DFT results

WC predicts that potassium gold tin germanide (KAu4SnGe) in Ima2, No. 46 (remark: doubtful: it includes the strain energy of another functional's geometry) has an energy of mixing from KAu4Sn2 and KAu4Ge2 in the I4/mcm structure of 3.715 meV/atom.